{"compound": "Ta3Mn3C", "space_group": "I41md", "system": "double counting: fixed, kelvin: 600", "method": "PBEsol+DMFT at 600 K with a fixed double counting, paramagnetic", "DMFT spectral gap in the paramagnetic state [eV]": 0.0, "effective mass enhancement from dynamical mean-field theory": 2.4, "Sommerfeld parameter γ per f.u. in dynamical mean-field theory (DMFT) [mJ/(mol K²)]": 68.6, "long-time μ_loc (DMFT) [Bohr magnetons]": 1.7, "instantaneous on-site magnetic moment m_inst (DMFT) [Bohr magnetons]": 2.59}
{"compound": "Ti2V3Ir2Al", "space_group": "P-4m2", "method": "DFT-PBE", "volume [Å3/atom]": 14.5}